## CaCu2Ga3 (#191), gold atom occupying a copper lattice site (Au_{Cu}), 1 in every 12 substituted
DFT (r2SCAN) results
mean density of states in a window of roughly ±0.4 eV centred on EF: 0.241 states/eV per atom

## scandium digermanide (#63), (001) facet, film thickness 3.8 Å
hybrid DFT (HSE06) results
remark: doubtful: it includes the strain energy of another functional's geometry
γ_surf: 0.95 J m⁻²